When NpRb2CsBr6 (P2_1/c, no. 14) is calculated with r2SCAN+U, the field gradient Vzz (Cs) is -3.94 ×10²¹ V/m², the field gradient's asymmetry (Cs) is 0.74, the quadrupole coupling size (Cs) is 0.326 MHz, the highest NQR line (Cs) is 0.066 MHz, the field gradient Vzz (Rb) is 2.56 ×10²¹ V/m² and the field gradient's asymmetry (Rb) is 0.58.
We ran r2SCAN on LuRbO2 (P6_3/mmc, no. 194) and found that its field gradient Vzz (Rb) is -14.4 ×10²¹ V/m², its field gradient's asymmetry (Rb) is 0.00, its quadrupole coupling size (Rb) is 46.6 MHz, its highest NQR line (Rb) is 23.3 MHz, its field gradient Vzz (Lu) is 19.1 ×10²¹ V/m² and its field gradient's asymmetry (Lu) is 0.00.
We ran r2SCAN on Sc6Si2Te3Se (C2/m, no. 12) and found that its field gradient Vzz (Si) is -0.26 ×10²¹ V/m², its field gradient's asymmetry (Si) is 0.68, its field gradient Vzz (Se) is -1.81 ×10²¹ V/m² and its field gradient's asymmetry (Se) is 0.14.
When Sc6YLa (P-6m2, no. 187) is calculated with r2SCAN, the field gradient Vzz (La) is 2.26 ×10²¹ V/m², the field gradient's asymmetry (La) is 0.00, the quadrupole coupling size (La) is 11.2 MHz, the highest NQR line (La) is 2.41 MHz, the field gradient Vzz (Y) is 2.37 ×10²¹ V/m² and the field gradient's asymmetry (Y) is 0.00.
We ran r2SCAN on Ga4Pt3TiLa2 (P-4m2, no. 115) and found that its field gradient Vzz (La) is 8.23 ×10²¹ V/m², its field gradient's asymmetry (La) is 0.67, its quadrupole coupling size (La) is 41.0 MHz, its highest NQR line (La) is 8.37 MHz, its field gradient Vzz (Ti) is 0.37 ×10²¹ V/m² and its field gradient's asymmetry (Ti) is 0.00.
When C6H7Br2N (P21/c) is calculated with r2SCAN+rVV10, the field gradient Vzz (N) is 1.97 ×10²¹ V/m², the field gradient's asymmetry (N) is 0.49, the quadrupole coupling size (N) is 0.975 MHz and the highest NQR line (N) is 0.850 MHz.
When Zn2MgBaSi2 (P-3m1, no. 164) is calculated with r2SCAN, the field gradient Vzz (Ba) is -4.53 ×10²¹ V/m², the field gradient's asymmetry (Ba) is 0.00, the quadrupole coupling size (Ba) is 25.9 MHz, the highest NQR line (Ba) is 12.9 MHz, the field gradient Vzz (Mg) is 0.08 ×10²¹ V/m² and the field gradient's asymmetry (Mg) is 0.00.
When Y2HfNiCu2Al3 (Amm2) is calculated with r2SCAN, the field gradient Vzz (Ni) is -2.18 ×10²¹ V/m², the field gradient's asymmetry (Ni) is 0.44, the quadrupole coupling size (Ni) is 8.52 MHz, the highest NQR line (Ni) is 4.40 MHz, the field gradient Vzz (Cu) is 1.95 ×10²¹ V/m² and the field gradient's asymmetry (Cu) is 0.09.
When LuKFr2Cl6 (Fm-3m, no. 225) is calculated with r2SCAN+rVV10, the field gradient Vzz (Fr) is 0.00 ×10²¹ V/m², the field gradient Vzz (K) is 0.00 ×10²¹ V/m², the field gradient Vzz (Lu) is 0.00 ×10²¹ V/m², the field gradient Vzz (Cl) is 3.13 ×10²¹ V/m², the field gradient's asymmetry (Cl) is 0.00 and the quadrupole coupling size (Cl) is 6.18 MHz.
We ran r2SCAN on La3MgCo (C2/m) and found that its field gradient Vzz (Mg) is -0.19 ×10²¹ V/m², its field gradient's asymmetry (Mg) is 0.79, its quadrupole coupling size (Mg) is 0.913 MHz, its highest NQR line (Mg) is 0.250 MHz, its field gradient Vzz (Co) is -3.62 ×10²¹ V/m² and its field gradient's asymmetry (Co) is 0.83.
We ran r2SCAN+rVV10 on ThCs2Br4F2 (C2/m, no. 12) and found that its field gradient Vzz (F) is -0.78 ×10²¹ V/m² and its field gradient's asymmetry (F) is 0.67.
When Cr3MoSe8 (Pm) is calculated with r2SCAN+rVV10, the field gradient Vzz (Mo) is -8.88 ×10²¹ V/m², the field gradient's asymmetry (Mo) is 0.47, the quadrupole coupling size (Mo) is 4.72 MHz and the highest NQR line (Mo) is 1.36 MHz.
When RhNi2Ti2 (P4/mbm, no. 127) is calculated with r2SCAN, the field gradient Vzz (Ti) is 0.38 ×10²¹ V/m², the field gradient's asymmetry (Ti) is 0.74, the quadrupole coupling size (Ti) is 2.27 MHz, the highest NQR line (Ti) is 0.458 MHz, the field gradient Vzz (Ni) is 7.21 ×10²¹ V/m² and the field gradient's asymmetry (Ni) is 0.43.
When C6H14CuN2O5 (C2/c, no. 15) is calculated with r2SCAN+rVV10, the field gradient Vzz (N) is -5.77 ×10²¹ V/m², the field gradient's asymmetry (N) is 0.55, the quadrupole coupling size (N) is 2.85 MHz, the highest NQR line (N) is 2.53 MHz, the field gradient Vzz (Cu) is -10.1 ×10²¹ V/m² and the field gradient's asymmetry (Cu) is 0.45.
We ran r2SCAN on Ir6MgSc5 (Immm, no. 71) and found that its field gradient Vzz (Mg) is 0.03 ×10²¹ V/m².
We ran r2SCAN on SrMgAgAl2 (Imm2) and found that its field gradient Vzz (Sr) is 3.14 ×10²¹ V/m², its field gradient's asymmetry (Sr) is 0.19, its quadrupole coupling size (Sr) is 23.2 MHz, its highest NQR line (Sr) is 3.85 MHz, its field gradient Vzz (Mg) is 0.30 ×10²¹ V/m² and its field gradient's asymmetry (Mg) is 0.11.